First-principles data

The v_Nb (q = 0) defect in NbTi3C2 [Imm2] (24-atom cell, from the pure elements) was studied in PET-OMAD-S (machine-learned potential), where its energy of formation equals 4.4 eV.

Within DFT (PBE), the v_Al (q = 0) defect (site 1 of 2) in Al4GaAs5 [Imm2] (30-atom cell, from the pure elements) is found to have an energy of formation of 3.9 eV.

The v_Zr (q = 0) defect in Zr2N [P42/mnm] (24-atom cell, Zr-rich) was studied in SevenNet-0 (machine-learned potential), where its energy of formation equals 2.9 eV.

The Pb_i (q = 0) defect in B1 PbSe (32-atom cell, Pb-rich) was studied in MACE-MPA-0 (machine-learned potential), where its energy of formation equals 1.9 eV.

Within DFT (PBEsol), the Cu_In (q = 0) defect in AlInCu2O4 [P-3m1] (32-atom cell, from the pure elements) is found to have an energy of formation of 2.1 eV.

The Bi_Se (q = 0) defect (next to 3 Bi and 3 Sb) in BiSb3Se3Te3 [Cm] (30-atom cell, from the pure elements) was studied in SevenNet-l3i5+D3(BJ) (machine-learned potential), where its energy of formation equals 1.4 eV.

Within DFT (PBE), the v_Nb (q = 0) defect in NbLiO2 [P63/mmc] (32-atom cell, from the pure elements) (remark: doubtful: it includes the strain energy of another functional's geometry) is found to have an energy of formation of 3.6 eV.

Within DFT (PBEsol), a neutral Sr vacancy in SrPtGe3 [I4mm] (25-atom cell, from the pure elements) is found to have an energy of formation of 3.4 eV.

Within PET-MAD-S 1.6 (machine-learned potential), the Ge_Se (q = 0) defect in SnGe2SeTe2 [P3m1] (24-atom cell, from the pure elements) is found to have an energy of formation of 1.7 eV.

Within DFT (PBE), the Pt_Al (q = 0) defect (11-fold site) in Al3Pt2 [P-3m1] (under -0.8% of biaxial strain in the (0001) plane, 45-atom cell, Al-rich) (remark: doubtful: it includes the strain energy of another functional's geometry) is found to have an energy of formation of 4.0 eV.

Within DFT (PBEsol), the v_Si (q = 0) defect (next to 2 Ge and 2 Si) in GeSi5 [Imm2] (30-atom cell, Si-rich) is found to have an energy of formation of 3.1 eV.

The Sn_Mg (q = 0) defect in SnMg4SiO8 [F-43m] (28-atom cell, from the pure elements) was studied in RPBE (remark: doubtful: it includes the strain energy of another functional's geometry), where its energy of formation equals 5.9 eV.

The O_i (q = 0) defect in Al5GaP6 [P1] (48-atom cell, from the pure elements) was studied in SevenNet-l3i5 (machine-learned potential), where its energy of formation equals -1.8 eV.

The v_Ca (q = 0) defect (15-fold site) in AuCa2N [P21/m] (32-atom cell, from the pure elements) was studied in DFT (PBEsol) (remark: doubtful), where its energy of formation equals 4.3 eV.

A neutral Pt vacancy in L12 Pd3Pt [Pm-3m] (32-atom cell, Pt-rich) was studied in DFT (PBE), where its energy of formation equals 1.3 eV.

The v_Mn (q = 0) defect in MnB2 [P6/mmm] (24-atom cell, B-rich) was studied in DFT (PBE) (remark: doubtful: it includes the strain energy of another functional's geometry), where its energy of formation equals 0.4 eV.

The v_Hg (q = 0) defect in Zn2HgCdS4 [P3m1] (32-atom cell, from the pure elements) was studied in DFT (PBEsol), where its energy of formation equals 2.3 eV.

A neutral Ga interstitial in InGaPAs [P1] (24-atom cell, from the pure elements) was studied in DFT (PBEsol) (remark: doubtful), where its energy of formation equals 2.1 eV.

Within DFT (LDA), the v_N (q = 0) defect in GaN (36-atom cell, Ga-rich) (remark: doubtful: it includes the strain energy of another functional's geometry) is found to have an energy of formation of 2.8 eV.

A neutral S interstitial in Cd5STe4 [Cm] (30-atom cell, from the pure elements) was studied in DFT (PBE), where its energy of formation equals 0.5 eV.

The v_Cd (q = 0) defect in brucite-type H2CdO2 (30-atom cell, from the pure elements) was studied in PBE+D3 (remark: doubtful: it includes the strain energy of another functional's geometry), where its energy of formation equals 5.7 eV.

Within AM05, the v_Zr (q = 0) defect (4-fold site) in TiZr2HfO8 [I-4] (24-atom cell, from the pure elements) (remark: doubtful: it includes the strain energy of another functional's geometry) is found to have an energy of formation of 15.0 eV.

Within LAK, a neutral F interstitial in TaSnSe4 [P-3m1] (24-atom cell, from the pure elements) (remark: doubtful: it includes the strain energy of another functional's geometry) is found to have an energy of formation of -1.9 eV.

The v_S (q = 0) defect in Pt2SSe3 [Cm] (36-atom cell, from the pure elements) was studied in PBE+D3(BJ), where its energy of formation equals 2.2 eV.

The v_K (q = 0) defect (4-fold site) in TaK3O8 [I-42m] (24-atom cell, from the pure elements) was studied in r²SCAN+rVV10 (remark: doubtful: it includes the strain energy of another functional's geometry), where its energy of formation equals 4.8 eV.

Within DFT (LDA), a neutral O interstitial in Li2Y [Fd-3m] (24-atom cell, Y-rich) is found to have an energy of formation of -6.3 eV.

Within DFT (LDA), a neutral Ni vacancy in MgNiO2 [R-3m] (28-atom cell, from the pure elements) (remark: doubtful: it includes the strain energy of another functional's geometry) is found to have an energy of formation of 1.2 eV.

Within WC, the Si_i (q = 0) defect in SnSiGe2 [P-4m2] (32-atom cell, from the pure elements) (remark: doubtful: it includes the strain energy of another functional's geometry) is found to have an energy of formation of 3.0 eV.

The v_W (q = 0) defect in W2TaC3 [P-6m2] (24-atom cell, from the pure elements) was studied in DFT (r2SCAN), where its energy of formation equals 6.0 eV.

Within r²SCAN+D3(BJ), the v_Se (q = 0) defect (site 4 of 4) in Mo3WSe8 [P-6m2] (48-atom cell, from the pure elements) is found to have an energy of formation of 3.3 eV.

Within revPBE+D3(BJ), the Au_Al (q = 0) defect in AlAuLi2As2 [R3m] (24-atom cell, from the pure elements) (remark: doubtful: it includes the strain energy of another functional's geometry) is found to have an energy of formation of 0.2 eV.

The Va_S (q = 0) defect (next to 3 V) in VWS4 [P-6m2] (24-atom cell, from the pure elements) was studied in PBE+D3(BJ), where its energy of formation equals 2.1 eV.